{"formula": "freestanding ZrO2 membrane with (001) faces and 6 cation layers, derived from the polar oIII polymorph (Pca2_1)", "case": "polar axis c, with 1 × (3 O replaced by 2 N) on each face per 27 Å² cell, faces named by its polarization as cut", "xc": "LDA on r2SCAN+rVV10 geometries", "remark": "not checked against measurements; the film left that phase as it relaxed, and what it became depends on the search; rough, as the bare film leaves this phase", "substitution energy relative to the bare film per 3 O replaced with 2 N, with NH3 as reactant and H2O as product (negative if favourable) [eV]": 4.927}
{"formula": "freestanding Hf0.5Zr0.5O2 membrane with (101) faces and 8 cation layers, derived from the polar oIII polymorph (Pca2_1)", "case": "polarization along the c axis, alternating Hf/Zr layers, coverage of 3 H2O per 37 Å² on each surface", "xc": "one-shot HSE06 on r2SCAN+rVV10 orbitals and geometries", "remark": "the same calculation in r2SCAN+rVV10 missed its lab check; includes the effect of the field from its faces' net charge; it may have no barrier to the lower form; only metastable", "average adsorption energy E_ads per H2O molecule, referenced to the clean slab (negative if favourable) [eV]": -1.276}
{"formula": "freestanding HfO2 membrane with (001) faces and 6 cation layers, derived from the polar oIII polymorph (Pca2_1)", "case": "P ∥ c, 2 H2O(ads) per face and 1 H⁺ transferred (+ face → − face) per 26 Å² cell", "xc": "PBEsol on r2SCAN+rVV10 geometries", "remark": "not checked against measurements; rough, as the bare film leaves this phase", "H2O adsorption energy per cell relative to the bare film (negative = favorable) [eV]": -5.858}